Simulation summary

At the r2SCAN+rVV10 level, monoclinic VOF₃ in #7 (at T = 300 K) shows a median group velocity of heat-carrying phonons along the direction of highest thermal conductivity of 1.7 km/s and a median lifetime of phonons carrying heat along the best-conducting direction of 1.3 ps.
At the r2SCAN level, tetragonal Bi₂PrO₄Br in #123 (at T = 300 K) shows a median group velocity of heat-carrying phonons along the direction of highest thermal conductivity of 1.8 km/s and a median lifetime of phonons carrying heat along the best-conducting direction of 14 ps.